DFT results

rutile TiO2 in P42/mnm, no. 136, Mg-H pair (Mg_Ti–H_i), charge 0, spin 1/2, about C1 symmetry, nucleus: O with 3 Ti at 1.93 to 1.98 Å, 2.69 Å from the atom with the most spin
functional: PBEsol on HSE06 geometries
remark: this charge is never the stable one
isotropic part of the ¹⁷O hyperfine tensor: -3.12 MHz
anisotropic ¹⁷O hyperfine coupling constant b (A∥ = a + 2b): -6.45 MHz
¹⁷O quadrupole coupling constant: 0.93 MHz
net spin within the atom's Voronoi cell: 0.040 electrons

polar orthorhombic (Pca21) Hf0.5Zr0.5O2 with Ho on 18.8% of the cation sites and compensating vacancies on 4.69% of the O sites, unstressed, one Hf13Zr13Ho6O61 special quasi-random structure, single-domain, long axis labelled 1, positive 3 along the polarization relative to the fluorite parent phase
functional: r2SCAN
remark: not checked against measurements; the polar phase is strongly distorted; a more distorted form of the stress-free polar phase is lower; functionals disagree widely
piezoelectric stress coefficient e33: -0.26 C m⁻²